Simulation summary

When a Hf atom (bonded to 7 O at 2.02 to 2.34 Å; 4.0 Å into the orthorhombic HfO2 from the interface) in a stack of o-phase HfO2(100) on an amorphous SiO2 layer is calculated with DFT-HSE06 (remark: one small model of the interface), the Hf IAO charge (ground state) is 1.54 e.